First-principles data

the aqueous equilibrium [TiF3(H2O)3]⁺ + F⁻ ⇌ [TiF4(H2O)2] + H2O was studied in ωB97M-V/SMD//B3LYP-D4 with 12 explicit outer waters plus a DLPNO-CCSD(T) correction found without them (remark: the same calculation in ωB97M-V/SMD missed its lab check; the method's mean absolute error on like measurements is 2.3 log units), where its log K for binding at 25 °C equals 8.7.
Within RPBE//PBE0-D3(BJ), the gas-phase reaction Hf(CH3O)(MeCp)2(CH3) → Hf(cyclo[C(CH2)CHCHCHCH])(MeCp)(CH3) + CH3OH (remark: not checked against measurements) is found to have an enthalpy of reaction at 298 K of 187.8 kJ mol⁻¹.
Within DD-PBE0, oxygen vacancy in amorphous In–Ga–Zn–O (In:Ga:Zn = 3:2:1) (174-atom model no. 4, EF = E_CBM, chemical potential from ½O2) (remark: a learned potential made the glass; not checked against measurements) is found to have a formation energy E^f[X^q] of the lowest-energy site, q = +2 of 2.35 eV and a formation energy E^f[X^q] of the lowest-energy site, q = 0 of 2.58 eV.
Within ωB97X-D3(BJ), gaseous RhH(CH3O)Cp(CO) is found to have a μ of 3.45 D.
polar orthorhombic (Pca21) HfO2 with Ce on 6.25% of the cation sites ((001) film at +1% biaxial strain, one quasi-random Hf30Ce2O64 cell, single domain, axis 1 the long one and 3 along the polarization as counted from fluorite) was studied in DFT-LDA (remark: not checked against measurements), where its elastic tensor component C44 equals 91 GPa, its elastic tensor component C55 equals 89 GPa and its elastic tensor component C66 equals 126 GPa.
The band of the Al-O stretch of OH bonded to two Al (mixed with the motion of the slab's own bonds; one mode per cell) at the reacting site before the step O-HfCl3* + H2O → O-HfCl2(OH)* + HCl (earlier: HfCl4 binds at O-H and loses Cl as HCl) on hydroxylated α-Al2O3(0001) slab bearing 15.3 bridging OH per square nanometer of surface (lateral cell size 1.4 nm²) was studied in rev-vdW-DF2 (remark: such values missed their lab check in r2SCAN+rVV10; less sure, as it couples to atoms that were held), where its harm. freq. equals 681 1/cm.
Aluminum divacancy in cubic Al [#225] was studied in RPBE (remark: the same calculation in r2SCAN missed its lab check on diffusion in compounds, but not in pure metals), where its defect formation energy, ΔEf equals 1.29 eV.
gaseous HfCl3(NC4H8) (name: trichloro(pyrrolidino)hafnium) was studied in ωB97X-D3(BJ), where its Hirshfeld charge on Hf equals 0.66 e, its minimum Hirshfeld charge on a single Cl atom equals -0.21 e, its highest q_Hirshfeld among the Cl atoms equals -0.19 e and its Hirshfeld charge on the pyrrolidino ligand equals -0.04 e.
Cl atom elimination from MoFCl4 upon gas-phase electron capture to leave the MoFCl3⁻ anion was studied in PBE0-D3(BJ)//ωB97X-D3(BJ) (remark: not checked against measurements), where its thermochemical threshold at 0 K equals -0.46 eV.
CH3C(O)CHC(CH2)O on Si/Ru(0001) at an Si precoverage of 15.7 atoms/nm² (simulation cell of 1.59 nm² in the surface plane) was studied in r2SCAN+rVV10//rev-vdW-DF2 (remark: the same calculation in rev-vdW-DF2 missed its lab check on clean surfaces; the search may have missed a lower arrangement of the layer; the clean surface's cell may differ in width), where its shift in adsorption energy vs. the clean surface (positive if weaker) equals -0.59 eV.
Within transition-state theory on PBE0-D3(BJ), the gas-phase reaction CoCp2 + H2O → CoCp(OH) + CpH (remark: not checked against measurements; a ground state's spin is unsure; the products need a change of spin; the barrier from the reactants' complex may be much higher) is found to have a log10(k_obs/s⁻¹) under pseudo-first-order conditions, 100 Pa co-reactant, 200 °C of -9.1, a log10(k_obs/s⁻¹) under pseudo-first-order conditions, 100 Pa co-reactant, 300 °C of -7.0 and a log10(k_obs/s⁻¹) under pseudo-first-order conditions, 100 Pa co-reactant, 400 °C of -5.5.
Interstitial Sc in diamond cubic Si [Fd-3m] (charge 0, spin 3/2, about Td symmetry, nucleus: Si with 4 Si at 2.35 to 2.36 Å, 5.96 Å from the atom with the most spin, mean of 12 alike) was studied in DD-PBE0 on HSE06 geometries (remark: the ground state is unsure; sensitive to the k-mesh; the isotropic part lacks core polarization), where its isotropic hyperfine constant a(²⁹Si) equals -5.95 MHz and its ²⁹Si anisotropic hyperfine parameter b (with A∥ = a + 2b) equals -0.19 MHz.
ZrCl3 adsorbed on Si-terminated ZrSi2(021) (axes c < a < b) was studied in rev-vdW-DF2, where its smallest bond length between Zr of the adsorbate and Si of the surface equals 2.68 Å, its minimum Zr-Zr bond length between adsorbate and surface equals 3.47 Å, its smallest bond length between Cl of the adsorbate and Zr of the surface equals 2.73 Å and its longest intra-adsorbate Zr-Cl bond length equals 2.52 Å.
the surface reaction TiCpCl3(ads) + Al(CH3)2Cl(ads) → TiCpCl2(ads) + Al(CH3)2Cl2(ads) on Al-terminated Al3Ti(110) was studied in RPBE//rev-vdW-DF2 (remark: an adsorbate has partly split; only an estimate, as no saddle converged), where its ETS − EIS, with the reactants adsorbed separately as the initial state equals 0.24 eV.
The reaction O-H* + Zr(NMe2)4 → O-Zr(NMe2)3* + HNMe2 (Zr(NMe2)4 = tetrakis(dimethylamido)zirconium) at a full inhibitor layer of bis(dimethylamino)dimethylsilane (bound by SiMe2(NMe2)2 + H* → SiC4H12N* + C2H7N; 2.3 per nm²) on hydroxylated monoclinic ZrO2(-111), with 4.5 bridging OH per nm² (1.33 nm² cell) was studied in r2SCAN+rVV10 (remark: not checked against measurements; from a constrained structure, not a true saddle; the reference layer relaxed to a lower form), where its ΔE‡ relative to the separated reactants equals 4.43 eV, its reaction barrier from the adsorbed state equals 5.05 eV and its inhibitor-induced shift in transition-state energy (inhibited minus uninhibited surface, each at its best site) equals 7.01 eV.
Within r²SCAN, CrB-type NiB (remark: not checked against measurements) is found to have a Ni s contribution to the projected density of states at the Fermi level of 1 %, a Ni p-orbital share of the PDOS at EF of 2 %, a Ni d-orbital share of the PDOS at EF of 63 %, a B s contribution to the projected density of states at the Fermi level of 4 % and a B p-orbital share of the PDOS at EF of 30 %.